Calculated properties

## OsOBr$_{2}$ in #71
r2SCAN+rVV10 results
cell volume per atom: 20.8 Å^3/atom

## Ni$_{12}$O$_{13}$ in #148, double counting: following, bands: r2scan, kelvin: 600
r2SCAN+DMFT at 600 K, paramagnetic, with an assumed rate for phonons results
electrical resistivity at 600 K from dynamical mean-field theory: 336 μΩ-cm
DMFT Seebeck coefficient at 600 K: 50 uV/K

## ReW$_{2}$TaS$_{8}$ in #38
HSE06+D3 results
formation energy per atom: -0.93 eV atom⁻¹

## ScSbSe$_{3}$ in #160
r²SCAN results
magnetic moment: 0.00 μ_B/atom